Calculated properties

Formula  System  Functional  Remark  BE(Ir 4f7/2) relative to the Fermi edge with single-line experimental calibration [eV]  Ir 4f7/2 core-level shift with respect to the substrate line [eV]  Ir 4f7/2 initial-state shift vs. the substrate line [eV]  Relaxation contribution to the Ir 4f7/2 chemical shift with respect to the substrate peak [eV]
bare Ir(111)  surface Ir atom (bonded to 9 Ir, and to C of the adsorbate; 0.1 Å above the adsorbate-free surface's top heavy atom; one of 2 alike) beside intact adsorbed CpH, coverage 0.98 per nm²  r2SCAN ΔSCF on r2SCAN+rVV10 geometries  its lab check passed, but had no case like this  60.47  -0.33  -0.45  0.12